When RbSbTe₂ (R3m, #160) is calculated with PET-OMat-S (machine-learned potential), the heat of formation is -0.5 eV/atom.
We ran rVV10 on HfSn₂S₂Se₄ (P3m1, #156) and found that its heat of formation is -0.7 eV/atom.
We ran r2SCAN on Sr₄PBiO (I4mm, #107) and found that its heat of formation is -1.7 eV/atom.
We ran r2SCAN on Ag₃PdCu₂Sn₂ (Amm2, #38) and found that its heat of formation is 0.0 eV/atom.
We ran r2SCAN+D3(BJ) on TeSePtS6 (Cm) and found that its heat of formation is -0.1 eV/atom.
When Ca₂FeO₃ (Immm, #71) is calculated with r2SCAN (remark: doubtful), the heat of formation is -2.6 eV/atom.
When BaMg₂AgSi (I4mm, #107) is calculated with LDA, the heat of formation is -0.3 eV/atom.
We ran HSE06 on Ag2Ga2S3Te (C2) and found that its heat of formation is -0.6 eV/atom.
We ran PBEsol on Zr2AlSb3 (P-4m2) and found that its heat of formation is -0.6 eV/atom.
When PtAgC4N4 (Cmcm) is calculated with r2SCAN+rVV10, the heat of formation is 0.5 eV/atom.
When HfWS₂Te₂ (P3m1, #156) is calculated with TM (remark: doubtful: it includes the strain energy of another functional's geometry), the heat of formation is -0.7 eV/atom.
We ran RPA@r2SCAN on NaInS₂ (R3̄m, #166) and found that its heat of formation is -1.2 eV/atom.
We ran HSE06 on YIrH₆ (R3̄m, #166) and found that its heat of formation is -0.6 eV/atom.
We ran optB88-vdW on SrAu₄Sb (F4̄3m, #216) and found that its heat of formation is -0.4 eV/atom.
When TiNbWAl (P4mm, #99) is calculated with vdW-DF3-opt2, the heat of formation is -0.2 eV/atom.
When PtZnGe₄N₄ (P4₂/mcm, #132) is calculated with r2SCAN+rVV10 (remark: doubtful: it relaxed to a cell whose proportions differ from the given one's by over 8%), the heat of formation is 1.0 eV/atom.
When Ga₂AlPN₂ (Imm2, #44) is calculated with r2SCAN, the heat of formation is -0.6 eV/atom.
When Al6CuNi5 (Immm) is calculated with r2SCAN, the heat of formation is -0.5 eV/atom.
When SrMgHfPt₂ (I4̄m2, #119) is calculated with MACE-MPA-0 (machine-learned potential), the heat of formation is -0.8 eV/atom.
When La₂PtSe (P4/mmm, #123) is calculated with r2SCAN+SOC, the heat of formation is -1.7 eV/atom.
When Lu2Al2GaN5 (R-3m) is calculated with SevenNet-l3i5 (machine-learned potential), the heat of formation is -1.2 eV/atom.
When LuAlO₃ (LuAP) (P2₁/m, #11) is calculated with PBEsol, the heat of formation is -3.4 eV/atom.
When La4NiPt3Zn2 (Cm) is calculated with r2SCAN, the heat of formation is -0.8 eV/atom.
When MoNi₂Cu (P4/mmm, #123) is calculated with MS-B86bl, the heat of formation is 0.0 eV/atom.